{"compound": "RbLaZn2Sb2O(001) slab", "space_group": "P4/nmm, #129", "method": "r²SCAN+rVV10", "workfunction [eV]": 1.63}
{"compound": "TaNi2Te3(10-1) slab", "space_group": "P21/m, #11", "system": "no spin", "method": "DFT (PBEsol)", "workfunction [eV]": 4.54}
{"compound": "WNiPd(001) slab", "space_group": "Pmmn, #59", "system": "no spin", "method": "DFT (r2SCAN)", "workfunction [eV]": 5.05}
{"compound": "V6WRu(101) slab", "space_group": "I4/mmm, #139", "method": "DFT (r2SCAN)", "workfunction [eV]": 4.23}
{"compound": "V3Ni10Zn(111) slab", "space_group": "C2/m, #12", "system": "no spin", "method": "DFT (r2SCAN)", "workfunction [eV]": 4.89}
{"compound": "Pd3S2(10-14) slab", "space_group": "R32, #155", "method": "RPBE", "workfunction [eV]": 5.15}
{"compound": "Ni3B", "space_group": "Pnma", "system": "(010) surface, no spin", "method": "r²SCAN+rVV10", "workfunction [eV]": 4.37}
{"compound": "KNi10Ge5(001) slab", "space_group": "P4/m, #83", "system": "no spin", "method": "RPBE", "workfunction [eV]": 1.94}